Calculated properties

According to r2SCAN meta-GGA, Rh2K2GeO6 in C2/m, #12 has a r2SCAN E_g w/o SOC of 2.30 eV. According to r2SCAN meta-GGA, LaTaO4 in P2/c has a r2SCAN E_g w/o SOC of 4.44 eV. At the r2SCAN meta-GGA level, CaSc2HfO6 in R3 shows a r2SCAN E_g w/o SOC of 5.07 eV. At the r2SCAN meta-GGA level, RbNa5Be8O11 in P-1 shows a r2SCAN E_g w/o SOC of 4.50 eV.